Computed values

monoclinic HfO2 (space group P21/c), interstitial Ti, net spin 1 μB at charge -1 and 0 μB at charge -2; HISS (remark: the host also self-traps holes; such values missed their lab check); vertical emission energy if radiative (hole capture at charge -2): 5.58 eV